reaction Rh(cod)(Cp)* + O* → Rh(cod)* + cyclo[CH(O)CHCHCHCH]* on Rh(211), cod: 1,5-cyclooctadiene by harmonic transition-state theory on optB88-vdW//rev-vdW-DF2 (remark: the same calculation in rev-vdW-DF2 missed its lab check on barriers; only an estimate, as no saddle converged) => log10 of the backward rate constant in site⁻¹ s⁻¹ at 300 °C and unit coverages -4.9
dissociation of adsorbed CH3CH2I into adsorbed C2H5 and I on F-precovered Mo(110) (10.7 F atoms per nm²), surface cell area 1.12 nm² by harmonic transition-state theory on rev-vdW-DF2 (remark: this method missed its lab check on clean surfaces' barriers; the layer rearranges into a higher form than its reference, and a lower one may exist; the layer has a lower arrangement that the search missed; further bonds break past the saddle) => log10 of the backward rate constant in site⁻¹ s⁻¹ at 300 °C and unit coverages -1.9
reaction Ru(C2H5)Cp(CO)2* + O* → Ru(cyclo[CCHCHCHCH])(C2H5)(CO)2* + OH* on Ru(10-11) by harmonic transition-state theory on rev-vdW-DF2 (remark: this method missed its lab check on barriers; a ligand is bound by another atom than usual; an adsorbate's ring lies on the surface, and has nearly left its metal) => log10 of the backward rate constant in site⁻¹ s⁻¹ at 300 °C and unit coverages -2.9